Hg_Ag in La2Ag2O5 (space group No. 12) (site fraction 1/8) was studied in r²SCAN, where its substitution energy equals 0.0 eV.

P_S in Ti3S (space group No. 63) (site fraction 1/6) was studied in GGA-PBEsol, where its substitution energy equals 0.2 eV.

Ga_Au in In2Au2Sn (space group No. 164) (site fraction 1/12) was studied in HSE (remark: doubtful: it includes the strain energy of another functional's geometry), where its substitution energy equals 0.5 eV.

Within GGA-PBEsol, Cd_Ti in C54 titanium disilicide (space group No. 70) (site fraction 1/12) is found to have a substitution energy of 4.2 eV.

As substituting for Cu in L12 AuCu3 (space group Pm-3m) (1 in 24) was studied in PET-OMAD-S (machine-learned potential), where its substitution energy equals 0.6 eV.

Within r²SCAN+SOC, Mg_Zn in La2PdZn (space group No. 11) (site fraction 1/8) (remark: doubtful: it includes the strain energy of another functional's geometry) is found to have a substitution energy of 0.8 eV.

Bi_Ru in B2 VRu (space group No. 221) (site fraction 1/16) was studied in SOGGA, where its substitution energy equals 2.8 eV.

Pd substituting for Ir in YIrSn (space group Pnma) (1 in 8) was studied in HSE, where its substitution energy equals -0.3 eV.

Within HSE, Se_As in InGa4P3As2 (space group No. 119) (site fraction 1/6) (remark: doubtful: it includes the strain energy of another functional's geometry) is found to have a substitution energy of 0.8 eV.

W substituting for Ti in B11 TiAg (space group P4/nmm) (1 in 16) was studied in r²SCAN, where its substitution energy equals 1.3 eV.

Si_C in Zr3C2S (space group No. 194) (site fraction 1/16) was studied in DFT-LDA (remark: doubtful: it includes the strain energy of another functional's geometry), where its substitution energy equals 2.3 eV.

Sr_Cs in Cs2PdI2Cl4 (space group No. 139) (site fraction 1/8) was studied in PET-MAD-S 1.6 (machine-learned potential), where its substitution energy equals -2.1 eV.

Within HSE, Co_Mn in φ-Mn3Al10 (site fraction 1/6) (remark: doubtful: it includes the strain energy of another functional's geometry) is found to have a substitution energy of -1.0 eV.

Cr_Se (site 2 of 2) in β-selenium(IV) oxide (site fraction 1/8) was studied in DFT-LDA (remark: doubtful: it includes the strain energy of another functional's geometry), where its substitution energy equals -1.8 eV.

Within r²SCAN+SOC, Se substituting for Te in Sc5SbTe4 (space group I4/m) (1 in 12) (remark: doubtful: it includes the strain energy of another functional's geometry) is found to have a substitution energy of -1.0 eV.

P substituting for As in HfRhAs (space group Pnma) (1 in 8) was studied in HSE, where its substitution energy equals -0.7 eV.

Within HSE, Pb_Ru in B2 TiRu (site fraction 1/16) is found to have a substitution energy of 4.2 eV.

C_N (site 7 of 8) in InGa7N8 (space group No. 6) (site fraction 1/16) was studied in r²SCAN+D3(BJ), where its substitution energy equals 3.6 eV.

Within r²SCAN+SOC, Bi substituting for Ge (site 2 of 4) in SnGe2Se2Te (space group P3m1) (1 in 12) (remark: doubtful: it includes the strain energy of another functional's geometry) is found to have a substitution energy of 0.4 eV.

Mn_Si in akimotoite (magnesium metasilicate) (space group No. 148) (site fraction 1/8) was studied in GGA-PBEsol, where its substitution energy equals 3.1 eV.

Within GGA-PBEsol, Ca_Ba (10-fold site) in Ba2GeBi2 (space group No. 12) (site fraction 1/12) is found to have a substitution energy of 0.7 eV.

Ga substituting for Cd in Cu2CdGeTe4 (space group I-42m) (1 in 5) was studied in DFT-LDA (remark: doubtful: it includes the strain energy of another functional's geometry), where its substitution energy equals 0.2 eV.

W substituting for Mo in MoPt2Si3 (space group Pmc21) (1 in 4) was studied in GGA-PBEsol, where its substitution energy equals 0.5 eV.

Within HSE, Cd_Al in ScPtGaAl (space group No. 36) (site fraction 1/8) (remark: doubtful: it includes the strain energy of another functional's geometry) is found to have a substitution energy of 1.4 eV.